## the gas-phase ion-pair formation e⁻ + GaMe3(C2H4) → GaMe3⁻ + C2H4⁺ + e⁻
ωB97M-V//ωB97X-D3(BJ) results
remark: not checked against measurements
thermochemical threshold E_th(0 K): 10.65 eV

## NO on the clean bixbyite Y2O3(111) surface, molecularly adsorbed at 0.52 per nm²
r2SCAN+rVV10 results
d_min(N_ads-Y_surf): 2.52 Å
largest change in nitrogen-oxygen bond length on adsorption: 0.012 Å

## monoclinic HfO2 (P21/c), Si on Hf's site next to Sr on Hf's site, charge -2, C1 symmetry
r2SCAN results
⟨d(Si–O)⟩ over 3 O neighbors of the defect Si: 1.647 Å
total spin magnetic moment: 0 μ_B

## rutile GeO2 (P42/mnm), Mg migration by the interstitial mechanism, path: the lowest for long-range travel along one line, charge +2
HSE06 results
remark: not checked against measurements
activation barrier for hopping: 0.38 eV
activation volume for migration (positive when the barrier increases with pressure): 1.4 Å3
dE_m/dε for in-plane biaxial strain, (001) plane (ε > 0 in tension): -47 meV/%
strain derivative of the migration barrier for uniaxial stress along [100] (tensile strain positive): -13 meV/%

## gaseous HNiPr2⁺, doublet, cation of: diisopropylamine
ωB97X-D3(BJ) results
least positive CH3 fragment charge (Hirshfeld): 0.11 e
maximum Hirshfeld partial charge among the CH3 groups: 0.13 e
net Hirshfeld charge on each CH fragment: 0.12 e
net Hirshfeld charge on the NH fragment: 0.29 e
lowest Hirshfeld group spin population ρ_s(CH3): 0.02
max. Hirshfeld spin population per CH3 group: 0.08

## clean Cu(111) surface, bis(cyclopentadienyl)cobalt adsorbed on a full inhibitor layer of acetic acid (bound by AcOH → C2H3O2* + ½ H2; 6.7 per nm²), less one molecule per cell,, simulation cell cross-section 1.48 nm²
rev-vdW-DF2//r2SCAN+rVV10 results
remark: not checked against measurements
ΔE_ads for the molecularly adsorbed state (negative = stable): -0.70 eV

## added Ru atom in a-AlN, net charge +1, mean of the cells
r2SCAN results
remark: a learned potential made the glass
Bader atomic charge of Ru at the TS of the hop: 0.04 e
net spin moment at the transition state of migration: 1.7 μ_B
distance from Ru to its nearest atom at the transition state of migration: 2.03 Å
elastic strain energy of the glass network at the migration transition state: 3.22 eV

## Nb_4 on one layer of hexagonal BN (h-BN), non-reacted adsorption configuration
rev-vdW-DF2 results
remark: the same calculation in r2SCAN+rVV10 missed its lab check
energy of the heaped or upright form less the flat-lying form: 0.32 eV